DFT results

We ran PBEsol on r2SCAN+rVV10 geometries on a free-standing (111) film of 5 cation layers cut from monoclinic (P21/c) HfO2 (with 6 H2O taken up on each face per 49 Å² cell) (remark: not checked against measurements; some molecules are loosely bound and turn easily; sensitive to the arrangement of H) and found that its magnitude of the vacuum-level offset between the two faces is 0.01 eV. When a free-standing (100) film of 8 cation layers cut from tetragonal (P42/nmc) ZrO2 (indexed on a 3.6 × 3.6 × 5.2 Å cell, with 5 H2O taken up on each face per 37 Å² cell) is calculated with PBEsol on r2SCAN+rVV10 geometries (remark: not checked against measurements; some molecules are loosely bound and turn easily; sensitive to the arrangement of H), the magnitude of the vacuum-level offset between the two faces is 0.01 eV. We ran PBEsol on r2SCAN+rVV10 geometries on a free-standing (001) film of 6 cation layers cut from tetragonal (P42/nmc) Hf0.5Zr0.5O2 (indexed on a 3.6 × 3.6 × 5.2 Å cell, Hf and Zr in alternate planes, with 1 H2O taken up on each face per 26 Å² cell) (remark: not checked against measurements; the film left that phase as it relaxed, and what it became depends on the search; sensitive to the arrangement of H) and found that its magnitude of the vacuum-level offset between the two faces is 0.18 eV.